Calculated properties

When Cl at the Σ9 (221)[1-10] symmetric tilt grain boundary in fcc Ir (one solute atom per 0.89 nm²) is calculated with DFT-r2SCAN (remark: only its sign was checked against measurements), the change in Griffith work of interfacial separation per solute atom (Rice-Wang, negative if embrittling), solute kept at the site where cleavage finds it is -3.93 eV and the Δ(2γ_int), solute left at its as-cleaved site is -0.71 J/m^2.
We ran r2SCAN with HSE06 band edges on Mo on B's site in cubic BAs (space group F-43m) (with the pure elements as reservoirs) (remark: not checked against measurements) and found that its defect formation enthalpy with the Fermi energy at midgap is 4.46 eV and its favored charge state for the Fermi level at the gap center is 0.00 e.
We ran DFT-r2SCAN on a Zn atom (bonded to 3 O; to 4 O without the defect; 3.90 Å from the defect) at an O vacancy (charge 0; the missing O was bonded to 4 Zn; nearest metals Zn at 1.5 Å, Zn at 1.6 Å, Zn at 2.3 Å, Zn at 2.4 Å and Zn at 3.6 Å) in amorphous Ga-Zn-O with Ga:Zn = 1:5 (remark: such values missed their lab check; a learned potential made the glass) and found that its ⁶⁷Zn quadrupole coupling C_Q (eQV_zz/h) is 45.2 MHz and its asymmetry parameter η of the electric field gradient tensor is 0.59.
When the reaction cyclo[CH2CH2CHCHCH]* → CpH* + H* on Al/Co-terminated CoAl(110) is calculated with optB88-vdW//rev-vdW-DF2 (remark: the same calculation in rev-vdW-DF2 missed its lab check), the activation barrier relative to the adsorbed reactant is 0.47 eV.